Simulation summary

formula  symmetry  system  method  remark  result
beta-Si3N4  P63/m  interstitial H next to interstitial H, net spin 1 μB at charge -1 and 0 μB at charge -2, in a metastable form at charge -2  DFT-r2SCAN  one charge is never the lowest (negative U); the pair isn't bound at some charges; from an extrapolated curve; such barriers missed their lab check, and real ones can be far lower  nonradiative electron capture barrier in the Marcus approximation, charge state -1 before capture 0.35 eV; classical h⁺ capture barrier (CCD curve crossing, q_initial = -2) 1.45 eV; Marcus barrier for hole capture in charge state -2 1.36 eV
monoclinic HfO₂  -  (V(O)–Si(Hf)) defect complex, on O bonded to 3 Hf at 2.08 Å on average, magnetization 0 μB per cell at charge -2 and 1 μB per cell at charge -3, not the lowest-energy form at charge -2  DFT-HSE06  it has rearranged away from the named sites; one charge is never the lowest (negative U); from an extrapolated curve; such barriers missed their lab check, and real ones can be far lower  nonradiative electron capture barrier in the Marcus approximation, charge state -2 before capture 0.07 eV
rutile (TiO₂)  -  Co(Ti) defect, overall spin moment 1 μB when the defect charge is 0, 2 μB when it is -1, metastable arrangement when it is -1  DFT-HSE06  the same atoms are lower as another defect; a lower electronic state was found; depends on the cell's size; such barriers missed their lab check, and real ones can be far lower  nonradiative electron capture barrier in the Marcus approximation, charge state 0 before capture 0.59 eV
zinc-blende BN  -  C(N) defect, overall spin moment 1 μB when the defect charge is 0, 0 μB when it is -1  HISS  such barriers missed their lab check, and real ones can be far lower  Marcus barrier for hole capture in charge state -1 0.03 eV
cubic Y₂O₃  Ia3̄  Bi(Y) defect, on Y bonded to 6 O at 2.28 Å on average, magnetization 0 μB per cell at charge -2 and 1 μB per cell at charge -3, not the lowest-energy form at charge -3  HISS  one charge is never the lowest (negative U); from an extrapolated curve; such barriers missed their lab check, and real ones can be far lower  nonradiative electron capture barrier in the Marcus approximation, charge state -2 before capture 0.35 eV
Si  -  (Se(Si)–Bi(Si)) defect complex, overall spin moment 0 μB when the defect charge is +1, 1 μB when it is 0  HISS  it has rearranged away from the named sites; such barriers missed their lab check, and real ones can be far lower  nonradiative electron capture barrier in the Marcus approximation, charge state +1 before capture 0.04 eV
AlAs  -  V(Al) defect, overall spin moment 3 μB when the defect charge is 0, 2 μB when it is -1  DFT-r2SCAN  the spin is unsure; such barriers missed their lab check, and real ones can be far lower  nonradiative electron capture barrier in the Marcus approximation, charge state 0 before capture 1.40 eV; Marcus barrier for hole capture in charge state -1 0.16 eV
zinc-blende CdTe  F-43m  Pb on Cd's site, net spin 0 μB at charge +2 and 1 μB at charge +1  DFT-r2SCAN  one charge would lose its carrier to a band; such barriers missed their lab check, and real ones can be far lower  nonradiative electron capture barrier in the Marcus approximation, charge state +2 before capture 1.80 eV; classical h⁺ capture barrier (CCD curve crossing, q_initial = +1) 0.18 eV; Marcus barrier for hole capture in charge state +1 0.18 eV
zinc-blende GaAs  F-43m  interstitial Rh, net spin 2 μB at charge +1 and 1 μB at charge 0  HISS  such barriers missed their lab check, and real ones can be far lower  Marcus barrier for hole capture in charge state 0 0.89 eV
bixbyite In₂O₃  -  (V(In)–F(O)) defect complex, In sublattice position coordinated by 6 O atoms, mean separation 2.19 Å, total spin magnetization 1 μB (charge state +1), 0 μB (charge state 0)  DFT-r2SCAN  one charge is never the lowest (negative U); a lower electronic state was found; the host also self-traps holes; such barriers missed their lab check, and real ones can be far lower  Marcus barrier for hole capture in charge state 0 0.00 eV
MgO  -  Hf(Mg) defect, overall spin moment 0 μB when the defect charge is +2, 1 μB when it is +1  HISS  the carrier changes its orbital on the way; such barriers missed their lab check, and real ones can be far lower  nonradiative electron capture barrier in the Marcus approximation, charge state +2 before capture 0.01 eV
InGaZnO4  P2/m  Al on Ga's site next to interstitial O, with its cations ordered, net spin 1 μB at charge +1 and 0 μB at charge 0  DD-r2SCAN  from an extrapolated curve; such barriers missed their lab check, and real ones can be far lower  nonradiative electron capture barrier in the Marcus approximation, charge state +1 before capture 0.31 eV; classical h⁺ capture barrier (CCD curve crossing, q_initial = 0) 0.00 eV; Marcus barrier for hole capture in charge state 0 0.01 eV
AlN  -  (Hᵢ–Ca(Al)) defect complex, overall spin moment 1 μB when the defect charge is +1, 0 μB when it is 0  DFT-r2SCAN  from an extrapolated curve; such barriers missed their lab check, and real ones can be far lower  Marcus barrier for hole capture in charge state 0 0.12 eV
wurtzite GaN  P63mc  S on N's site next to a vacancy of Ga, net spin 3 μB at charge +1 and 2 μB at charge 0, in a metastable form at charge 0  HISS  the spin is unsure; such barriers missed their lab check, and real ones can be far lower  nonradiative electron capture barrier in the Marcus approximation, charge state +1 before capture 1.08 eV; classical h⁺ capture barrier (CCD curve crossing, q_initial = 0) 0.35 eV; Marcus barrier for hole capture in charge state 0 0.29 eV
monoclinic Ga₂O₃  -  (V(O)–Zr(Ga)) defect complex, with the Ga site 6-coordinated by O (⟨d⟩ = 2.00 Å) and the O site 3-coordinated by Ga (⟨d⟩ = 1.87 Å), net spin moment 0 μ_B at q = +1, 1 μ_B at q = 0  DFT-r2SCAN  the pair isn't bound at some charges; one charge would lose its carrier to a band; from an extrapolated curve; such barriers missed their lab check, and real ones can be far lower  nonradiative electron capture barrier in the Marcus approximation, charge state +1 before capture 0.36 eV
HfSiO4  I41/amd  Cu on Hf's site, net spin 2 μB at charge -1 and 1 μB at charge -2  DFT-HSE06  the carrier changes its orbital on the way; such barriers missed their lab check, and real ones can be far lower  Marcus barrier for hole capture in charge state -2 0.03 eV